DFT results

* fluorine interstitial defect in amorphous In-Ga-Zn oxide of metal composition In:Ga:Zn = 5:1:3, at a site where it rests at charge -1 as a fluoride ion, with F bonded to Ga at 2.01 Å, In at 2.24 Å, Zn at 2.44 Å, Fermi level at the conduction band minimum, against ½F2: HSE06 (relaxed in HSE06) (remark: a learned potential made the glass; not checked against measurements; one site in one model) defect formation energy E^f[X^q] for q = -1 -3.10 eV
* diamond cubic Si in Fd-3m, Ga on Si's site next to Ga on Si's site, charge -1, spin 1/2, about D3d symmetry, nucleus: Ga with 3 Si at 2.38 Å and 1 Ga at 2.59 Å, part of the defect and with the most spin, mean of 2 alike: DD-PBE0 on HSE06 geometries site spin magnetisation (Voronoi-cell integration) 0.229 electrons
* α-cristobalite SiO2(101) surface with a single-silanol density of 4.9 nm⁻², reaction O-AlMeCl* + H2O → O-AlCl(OH)* + CH4 (co-reactant's ligand exchange; following O-H* + AlMe2Cl → O-AlMeCl* + CH4; the grafted Al is bonded to one O and one OH of the surface), 1.63 nm² cell: transition-state theory on RPBE//r2SCAN+rVV10 (remark: r2SCAN+rVV10 missed its lab check on barriers) log10(k/s⁻¹) from the adsorbed state at 400 °C 3.8
* non-crystalline In–Ga–Zn oxide with [In]:[Ga]:[Zn] = 1:1:2, Zn atom (bonded to 4 O; 3.99 Å from the defect) at an O vacancy (charge +2; the missing O was bonded to 1 In, 1 Ga and 2 Zn; nearest metals Zn at 1.8 Å, In at 2.3 Å, Zn at 2.5 Å, Zn at 3.0 Å and Ga at 3.1 Å): LAK on r2SCAN geometries (remark: such values missed their lab check; a learned potential made the glass; includes a lasting rearrangement of the glass) ⁶⁷Zn NQCC (C_Q) 19.4 MHz
* a free-standing (001) film of 6 cation layers cut from brookite (Pbca) TiO2, indexed on a 9.2 × 5.4 × 5.1 Å cell, with 1 H2O taken up on each face per 50 Å² cell: r2SCAN+rVV10 (remark: not checked against measurements) mean surface M–(μ_2-O) bond distance 1.84 angstrom, average Bader charge of 2-fold coordinated surface O -1.11 e, mean surface M–(μ_3-O) bond distance 1.97 angstrom, average Bader charge of 3-fold coordinated surface O -1.18 e, ⟨dM–OH⟩ for 1-coordinate surface OH 1.79 angstrom, net Bader charge averaged over surface OH units each bonded to 1 metal ion -0.52 e
* Co in Fm-3m, free-standing 0.73 nm diameter [100] nanowire, 14 atoms per repeat: r2SCAN on rescaled PBEsol geometries highest atom-resolved magnetic moment 2.03 Bohr magnetons, min. on-site moment μ_min (negative if antiparallel to μ_max) 1.80 Bohr magnetons, summed site magnetic moments Σm_i per 14-atom cell 26.76 Bohr magnetons
* gaseous Sc(SiMe3)Cl2⁻, doublet, anion of: dichloro(trimethylsilyl)scandium: ωB97X-D3(BJ) vibrational zero-point energy 3.065 eV
* decomposition of adsorbed CH2CHC(O)CHCCHC to adsorbed CH2CHCO and adsorbed CHCCHC on the Rh(111) surface: harmonic transition-state theory on r2SCAN+rVV10//rev-vdW-DF2 (remark: the same calculation in rev-vdW-DF2 missed its lab check on barriers; the slab's lower magnetic state isn't used) lg(k_fwd/s⁻¹) at 200 °C 1.7, lg(k_fwd/s⁻¹) at 300 °C 3.8, lg(k_fwd/s⁻¹) at 400 °C 5.2, log10 of the backward rate constant in site⁻¹ s⁻¹ at 300 °C and unit coverages 4.6
* germanium triphosphide (GeP3) in R-3m, r2SCAN structure: HSE06 + Boltzmann transport with a constant mean free path (remark: the same calculation in r2SCAN missed its lab check) Hall carrier concentration nH at 295 K (from the magnitude of the mean RH) 2.76 ×10²² cm⁻³, 295 K Hall mobility per nm of MFP 1.02 cm2/V·s
* SiCl3OH(a) → SiCl3(a) + OH(a) at the Si-terminated WSi2(112) surface, tetragonal polymorph: harmonic transition-state theory on RPBE//rev-vdW-DF2 (remark: the saddle is mainly another motion than the bond's breaking; the reactant is unbound in this method, so this means little) lg(k_fwd/s⁻¹) at 200 °C 3.5, lg(k_fwd/s⁻¹) at 300 °C 5.0, lg(k_fwd/s⁻¹) at 400 °C 6.0
* F_O in a-InGaZnO4 (cooling rate 270 K/ps), at an O site originally bonded to Ga at 1.82 Å, In at 2.13 Å, In at 2.18 Å: HSE06 (relaxed in HSE06) (remark: a learned potential made the glass; not checked against measurements; one site in one model) E_CBM - E(-/+) -0.49 eV
* Zr single atom + 2 V_S (adjacent, both top layer) in free-standing 1H-MoS2 monolayer: RPBE on r2SCAN+rVV10 geometries (remark: the same calculation in r2SCAN+rVV10 missed its lab check) E_ads at the most favorable site, referenced to the isolated atom, positive for binding 6.15 eV, transition-state energy for penetration relative to the free atom -1.91 eV, ΔE at the most stable site, relative to an adatom on the defect-free sheet -3.63 eV, transition-state energy for passing through the sheet, relative to an adatom on the pristine sheet 0.61 eV
* the reaction CH2CNC* → CH2C* + CN* on Ru(0001): rev-vdW-DF2 (remark: this method missed its lab check) energy barrier for the surface reaction from the adsorbed initial state 0.45 eV
* gaseous MnF2⁻, quintet, anion of: manganese difluoride: ωB97M-V//ωB97X-D3(BJ) spin-state electronic energy gap (septet minus quintet) 0.62 eV
* dicobalt hexacarbonyl tert-butylacetylene adsorbed on β-Si3N4(0001) with 6.0 OH and 6.0 NH per nm², coverage 0.67 per nm², intact: RPBE-D3//r2SCAN+rVV10 (remark: not checked against measurements; the surface is metastable, as it has a lower form) adsorption energy E_ads (negative = exothermic) -0.73 eV
* gaseous GaEt2, name: diethylgallium: ωB97X-D3(BJ) vibrational zero-point energy 3.505 eV
* bare monoclinic ZrO2(-111), C atom (in C2H6N; bonded to 3 H and N; 1.3 Å above the adsorbate-free surface's top heavy atom) of the adsorbed product of the step SiMe3(NMe2) → SiMe3* + NMe2*, coverage 0.75 per nm²: HSE06 ΔSCF on r2SCAN+rVV10 geometries (remark: its lab check passed, but had no case like this; the product may have lower forms) C 1s core-electron binding energy (CEBE) from the adsorbate-free substrate's vacuum level on a scale anchored to one measured line 290.71 eV
* clean C54-TiSi2(001) slab, O atom (bonded to C, and to Ti of the surface) of intact adsorbed hexafluoroacetylacetone (enol), coverage 0.64 per nm²: PBEsol ΔSCF on r2SCAN+rVV10 geometries (remark: its lab check passed, but had no case like this; the thin slab distorts; the surface is metastable, as it has a lower form) O 1s core-level binding energy (CLBE, Fermi-level reference, aligned to one measured peak) 531.81 eV
* gas-phase dissociative electron attachment e⁻ + SH(NEtMe) → SH + NEtMe⁻: CCSD(T)//ωB97X-D3(BJ) (remark: not checked against measurements) reaction threshold energy from thermochemistry at 0 K 1.88 eV
* gas-phase reaction AlH3 + H2S → AlH2(SH) + H2: ωB97M(2)//PBE0-D3(BJ) (remark: not checked against measurements; the barrier from the reactants' complex may be much higher) enthalpy of activation at 298 K (one step, relative to separated reactants) 7.5 kJ mol⁻¹
* amorphous Ta2O5 surface with an OH density of 4.7 nm⁻², reaction C5H7O2* + H2O → Hacac + OH* at a full inhibitor layer of acetylacetone (enol) (bound by Hacac + OH* → C5H7O2* + H2O; 3.1 per nm²), 1.27 nm² cell: r2SCAN+rVV10 (remark: this method missed its lab check on layers' densities and losses; one patch of a glass that a learned potential made; the slab has a lower form; the top comes before the co-reactant splits) energy barrier with respect to the adsorbed state 0.46 eV, saddle-point energy relative to the isolated reactants -0.11 eV
* V_O with added Cl near the a-Al2O3/a-InGaZnO4 interface, 1.5 Å into the amorphous InGaZnO4 from interface 1: hybrid DFT (HSE06) (remark: one site in one model; a nearby site is lower; a lower state of another sort isn't counted; a lower structure may be missing; not checked against measurements) Cl binding energy with EF at the valence band edge of a-InGaZnO4 (free-atom reference, positive = bound) 0.88 eV, dissociation energy for release of a free Cl atom, EF at midgap of a-InGaZnO4 2.19 eV, binding energy of Cl relative to a free Cl atom (positive if bound), Fermi level at the CBM of amorphous InGaZnO4 3.50 eV
* coincidence interface of Mo(110) with TiN(001), matched at 12:10 surface cells, rotated by 26.2°, TiN strained by -1.9% and -4.1%: DFT (r2SCAN) (remark: not checked against measurements; an idealized interface; the partner is strained, as a thick film wouldn't be) work of separation on the Mo side of the interface, with the Mo interfacial layer left behind 5.00 J/m2
* SiMe3(OMe) adsorbed on fluorinated monoclinic HfO2(-111), with 18.3 F per nm², coverage 0.76 per nm², intact: ωB97M-V//r2SCAN+rVV10 (remark: not checked against measurements; the surface is metastable, as it has a lower form; a bond of the surface opens) adsorption energy E_ads (negative = exothermic) -1.34 eV